{"compound": "Y6Rh5Cu", "space_group": "Cmmm, #65", "method": "PET-OMAD-S (machine-learned potential)", "shear modulus (Hill average) [GPa]": 32.55, "Young's modulus (Hill average) [GPa]": 88.40, "Poisson's ratio (Hill average)": 0.358, "longitudinal speed of sound in a polycrystal [km/s]": 4.311, "transverse speed of sound in a polycrystal [km/s]": 2.029, "elastic Debye temperature [K]": 252.8}
{"compound": "Y5Ir4In", "space_group": "P4/mmm", "method": "PET-OMAD-S (machine-learned potential)", "shear modulus (Hill average) [GPa]": 34.71, "Young's modulus (Hill average) [GPa]": 93.35, "elastic constant C11 [GPa]": 128.6, "elastic constant C12 [GPa]": 84.32, "elastic constant C13 [GPa]": 88.91, "elastic constant C33 [GPa]": 120.3}
{"compound": "Ni3AlAg2Cu9", "space_group": "Cm", "method": "EAM (force field)", "shear modulus (Hill average) [GPa]": 26.97, "Young's modulus (Hill average) [GPa]": 74.85, "highest zone-centre vibration of the computed cell [cm⁻¹]": 318.5, "energy of mixing from NiAgCu3 and NiAlCu3 in the R3m structure [meV/atom]": 0.993, "Poisson's ratio (Hill average)": 0.388, "longitudinal speed of sound in a polycrystal [km/s]": 4.167}
{"compound": "VWIrRh5", "space_group": "Amm2", "method": "PET-OMAD-S (machine-learned potential)", "shear modulus (Hill average) [GPa]": 145.7, "Young's modulus (Hill average) [GPa]": 374.5, "highest zone-centre vibration of the computed cell [cm⁻¹]": 257.8, "energy of mixing from W2IrRh5 and V2IrRh5 in the Amm2 structure [meV/atom]": -5.672, "Poisson's ratio (Hill average)": 0.286, "longitudinal speed of sound in a polycrystal [km/s]": 5.811}
{"compound": "BaIr8P4", "space_group": "I4/m, #87", "method": "PET-OMat-S (machine-learned potential)", "shear modulus (Hill average) [GPa]": 71.66, "Young's modulus (Hill average) [GPa]": 192.0, "elastic constant C11 [GPa]": 298.5, "elastic constant C12 [GPa]": 163.4, "elastic constant C13 [GPa]": 155.3, "elastic constant C33 [GPa]": 256.6}
{"compound": "KI", "space_group": "Fm-3m, #225", "method": "r²SCAN", "shear modulus (Hill average) [GPa]": 6.65, "Young's modulus (Hill average) [GPa]": 16.92, "elastic constant C11 [GPa]": 30.42, "elastic constant C12 [GPa]": 3.40, "elastic constant C44 [GPa]": 3.96, "Poisson's ratio (Hill average)": 0.273, "measured": "shear modulus = 5.97 GPa (rock salt, single crystal, 295 K, Hill average of single-crystal constants, ultrasonic pulse), Young's modulus = 14 GPa, C11 = 27.5 GPa (NaCl type, single crystal, 298 K), C12 = 4.3 GPa (adiabatic), C44 = 3.7 GPa (cubic, single crystal, 298 K), Poisson's ratio = 0.289 (rock salt, single crystal, 295 K, Hill average of single-crystal constants, ultrasonic pulse)"}
{"compound": "BaCaZnP2", "space_group": "Cmc21", "method": "PET-OMat-S (machine-learned potential)", "shear modulus (Hill average) [GPa]": 31.05, "Young's modulus (Hill average) [GPa]": 76.50, "Poisson's ratio (Hill average)": 0.232, "longitudinal speed of sound in a polycrystal [km/s]": 4.717, "transverse speed of sound in a polycrystal [km/s]": 2.787, "elastic Debye temperature [K]": 313.1}
{"compound": "TiIr2Al8", "space_group": "Immm, #71", "method": "GGA-PBEsol", "shear modulus (Hill average) [GPa]": 85.13, "Young's modulus (Hill average) [GPa]": 212.0, "Poisson's ratio (Hill average)": 0.245}
{"compound": "W3Se5Te", "space_group": "Cm", "method": "PET-OMat-S+D3(BJ) (machine-learned potential)", "shear modulus (Hill average) [GPa]": 32.54, "Young's modulus (Hill average) [GPa]": 81.12, "highest zone-centre vibration of the computed cell [cm⁻¹]": 293.7, "Poisson's ratio (Hill average)": 0.246}
{"compound": "Mg2In3", "space_group": "R-3m, #166", "method": "PET-MAD-S 1.6 (machine-learned potential)", "shear modulus (Hill average) [GPa]": 12.75, "Young's modulus (Hill average) [GPa]": 34.67, "elastic constant C11 [GPa]": 55.86, "elastic constant C12 [GPa]": 28.48, "elastic constant C13 [GPa]": 34.80, "elastic constant C33 [GPa]": 64.77}
{"compound": "Be2SnSiAs4", "space_group": "I-4", "method": "PET-MAD-S 1.6 (machine-learned potential)", "shear modulus (Hill average) [GPa]": 48.97, "Young's modulus (Hill average) [GPa]": 119.1, "elastic constant C11 [GPa]": 116.3, "elastic constant C12 [GPa]": 45.75, "elastic constant C13 [GPa]": 47.08, "elastic constant C33 [GPa]": 117.7}
{"compound": "CsAgTeCl6", "space_group": "P312, #149", "method": "GGA-PBEsol", "shear modulus (Hill average) [GPa]": 3.71, "Young's modulus (Hill average) [GPa]": 10.15, "elastic constant C11 [GPa]": 22.10, "elastic constant C12 [GPa]": 14.48, "elastic constant C13 [GPa]": 9.53}
{"compound": "Mn2Fe5Co", "space_group": "I4mm, #107", "method": "MEAM (force field)", "shear modulus (Hill average) [GPa]": 71.92, "Young's modulus (Hill average) [GPa]": 189.2, "elastic constant C11 [GPa]": 289.8, "elastic constant C12 [GPa]": 75.53, "elastic constant C13 [GPa]": 143.6, "elastic constant C33 [GPa]": 231.7}
{"compound": "RuWO5", "space_group": "Amm2", "method": "PET-MAD-S 1.6 (machine-learned potential)", "shear modulus (Hill average) [GPa]": 87.51, "Young's modulus (Hill average) [GPa]": 228.5, "Poisson's ratio (Hill average)": 0.306, "longitudinal speed of sound in a polycrystal [km/s]": 6.828, "transverse speed of sound in a polycrystal [km/s]": 3.612, "elastic Debye temperature [K]": 512.5}
{"compound": "Cs2PdTe2", "space_group": "Pbam, #55", "method": "MACE-MPA-0 (machine-learned potential)", "shear modulus (Hill average) [GPa]": 5.62, "Young's modulus (Hill average) [GPa]": 15.24, "Poisson's ratio (Hill average)": 0.356, "longitudinal speed of sound in a polycrystal [km/s]": 2.186, "transverse speed of sound in a polycrystal [km/s]": 1.034, "elastic Debye temperature [K]": 101.6}
{"compound": "Sb2SSe2", "space_group": "Cm, #8", "method": "PET-OMat-S+D3(BJ) (machine-learned potential)", "shear modulus (Hill average) [GPa]": 17.51, "Young's modulus (Hill average) [GPa]": 45.45, "Poisson's ratio (Hill average)": 0.298}
{"compound": "TiAlNb2C4", "space_group": "C2/m, #12", "method": "PET-OMat-S (machine-learned potential)", "shear modulus (Hill average) [GPa]": 164.9, "Young's modulus (Hill average) [GPa]": 403.7, "Poisson's ratio (Hill average)": 0.224, "longitudinal speed of sound in a polycrystal [km/s]": 8.819, "transverse speed of sound in a polycrystal [km/s]": 5.259, "elastic Debye temperature [K]": 785.4}
{"compound": "ordered Zr0.2Ti0.8Fe", "space_group": "P4/mmm, #123", "method": "MACE-MPA-0 (machine-learned potential)", "shear modulus (Hill average) [GPa]": 77.77, "Young's modulus (Hill average) [GPa]": 202.8, "elastic constant C11 [GPa]": 319.9, "elastic constant C12 [GPa]": 83.41, "elastic constant C13 [GPa]": 112.3, "elastic constant C33 [GPa]": 294.3}
{"compound": "CoCu2Al4", "space_group": "C2/m, #12", "method": "EAM (force field)", "remark": "doubtful: it relaxed to a cell whose proportions differ from the given one's by over 8%", "shear modulus (Hill average) [GPa]": 35.93, "Young's modulus (Hill average) [GPa]": 96.15, "Poisson's ratio (Hill average)": 0.338, "longitudinal speed of sound in a polycrystal [km/s]": 5.542, "transverse speed of sound in a polycrystal [km/s]": 2.742, "elastic Debye temperature [K]": 375.0}
{"compound": "IrGeP", "space_group": "Pmn2_1, #31", "method": "GGA-PBEsol", "shear modulus (Hill average) [GPa]": 120.2, "Young's modulus (Hill average) [GPa]": 296.7, "Poisson's ratio (Hill average)": 0.235, "longitudinal speed of sound in a polycrystal [km/s]": 5.763, "transverse speed of sound in a polycrystal [km/s]": 3.393, "elastic Debye temperature [K]": 447.2}
{"compound": "Sc2BiSbTe6", "space_group": "Pm, #6", "method": "PET-OMat-S+D3(BJ) (machine-learned potential)", "shear modulus (Hill average) [GPa]": 24.36, "Young's modulus (Hill average) [GPa]": 61.04, "Poisson's ratio (Hill average)": 0.253}
{"compound": "MgAlGaHfO6", "space_group": "R3", "method": "MACE-MPA-0 (machine-learned potential)", "shear modulus (Hill average) [GPa]": 80.20, "Young's modulus (Hill average) [GPa]": 206.8, "elastic constant C11 [GPa]": 313.8, "elastic constant C12 [GPa]": 135.4, "elastic constant C13 [GPa]": 84.93, "elastic constant C33 [GPa]": 254.1}
{"compound": "Fe5CoPtNi5", "space_group": "Cm, #8", "method": "MACE-MPA-0 (machine-learned potential)", "shear modulus (Hill average) [GPa]": 81.17, "Young's modulus (Hill average) [GPa]": 213.0, "highest zone-centre vibration of the computed cell [cm⁻¹]": 242.4, "energy of mixing from Fe5Pt2Ni5 and Fe5Co2Ni5 in the C2/m structure [meV/atom]": -1.952, "Poisson's ratio (Hill average)": 0.312, "longitudinal speed of sound in a polycrystal [km/s]": 5.554}
{"compound": "CdGePAs", "space_group": "I2_12_12_1, #24", "method": "GGA-PBEsol", "shear modulus (Hill average) [GPa]": 32.66, "Young's modulus (Hill average) [GPa]": 84.24, "Poisson's ratio (Hill average)": 0.290, "longitudinal speed of sound in a polycrystal [km/s]": 4.630, "transverse speed of sound in a polycrystal [km/s]": 2.520, "elastic Debye temperature [K]": 292.2}